Computed values

## V$_{2}$Ti$_{2}$CN$_{3}$ [R$\bar{3}$m, No. 166], P incorporated on the N sublattice (P$_{\mathrm{N}}$) (next to 6 V), substitution level 1/12
GGA-PBEsol results
density of states within about 0.4 eV of the Fermi level: 0.437 states/eV per atom
spin polarisation near the Fermi level: 7.63 %
net spin moment of the cell: 1.582 μB
largest spin moment on one atom: 0.603 μB